formula, space group, case, theory, remark, smallest-magnitude principal value of the ¹³C hyperfine tensor [MHz], ¹³C hyperfine principal value A_2 (intermediate in magnitude) [MHz], largest-magnitude principal value of the ¹³C hyperfine tensor [MHz], part of the ¹³C hyperfine constant a_iso due to core-electron spin polarization [MHz]
4H-silicon carbide, P63mc, "complex of an interstitial oxygen atom and an interstitial oxygen atom, 4H polytype, charge -1, spin 1/2, about C1 symmetry, nucleus: C with 4 Si at 1.87 to 1.92 Å, 4.56 Å from the atom with the most spin", HSE06, this charge is never the stable one, 13.9, 14.4, 33.4, -6.76
diamond (carbon), -, "complex of a monovacancy and a monovacancy, charge 0, spin 1, about C2 symmetry, nucleus: C with 4 C at 1.54 to 1.56 Å, 4.4 Å from the atom with the most spin, mean of 2 alike", HSE06, the ground state is unsure; may be spin-contaminated, -6.86, -7.01, -11.2, 1.50